When TiMn2Ga5 intermetallic (space group I4/mmm, tetragonal) is calculated with DFT-PBEsol, the formation energy is -0.3 eV/atom.
We ran r2SCAN+D3(BJ) on Pt incorporated on the Ga sublattice in 2H beta-GaSe (1 in every 16 substituted) (remark: doubtful: the moment doesn't fit the electron count, so bands are partly filled on this k-mesh) and found that its net spin moment of the cell is 0.783 μB and its largest spin moment on one atom is 0.318 μB.
We ran DFT (LDA) on Zr12C6AsP2Se3 (space group P-62m, hexagonal) and found that its density of states within about 0.4 eV of the Fermi level is 0.381 states/eV per atom.
We ran PBE0 on In4Ga2PAs5 (space group Pmm2, orthorhombic) and found that its computed widest gap near the Fermi level is 1.296 eV and its computed gap between filled and empty levels is 1.296 eV.